Calculated properties

r2SCAN+rVV10 run on Cl on S's site near the interface of amorphous HfO2 on monolayer MoS2, d = 1.3 Å from interface 1 into ML MoS2 (remark: one site in one model; includes a wider rearrangement of the stack; the same calculation in HSE06 missed its lab check) finished: CTL (+1/0) referenced to the VBM of single-layer MoS2 = 1.46 eV
HISS run on O vacancy near the interface of amorphous SiO2 on monolayer MoS2, z = 1.8 Å into a-SiO2 (z = 0 at interface 1), bonding neighbors: 2 Si (remark: one site in one model; includes a wider rearrangement of the stack; not converged with the cell's size; the same calculation in HSE06 missed its lab check) finished: CTL (+2/0) referenced to the VBM of single-layer MoS2 = 0.37 eV